According to rev-vdW-DF2, the reaction HI* → H* + I* on Ru/Si-terminated CsCl-type RuSi(110) precovered with 5.1 I per nm² (0.97 nm² cell) has an I–H distance in the transition state, breaking bond of 1.85 Å, an imaginary frequency of the transition state (magnitude, rigid slab) of 414 cm⁻¹, a net Bader charge of the adsorbate at the transition state of -0.04 e and a ZPVE correction to the forward barrier height of -0.08 eV.